Calculated properties

Calculations on Ag2In3 (space group P-3m1) with PET-OMat-S (machine-learned potential) yield a formation energy from the elements of 0.0 eV atom⁻¹.